optB88-vdW//r2SCAN+rVV10 predicts that the reaction Ta(NtBu)(NMe2)3 → C10H26N4Ta* + H* (by C-H scission; Ta(NtBu)(NMe2)3 = (tert-butylimido)tris(dimethylamido)tantalum) at a full inhibitor layer of aniline (bound by aniline → C6H6N* + ½ H2; 5.4 per nm²) on bare Cu(111) surface (slab cell with a surface area of 1.48 nm²) (remark: not checked against measurements; a surface atom is drawn up, over an unknown barrier; from a constrained structure, not a true saddle) has a ΔETS (vs. separated reactants) of 2.17 eV, an ETS − EIS, with the adsorbed state as initial state (IS) of 3.10 eV and an increase in TS energy caused by the inhibitor, relative to the uninhibited surface, each at its best site of 2.78 eV.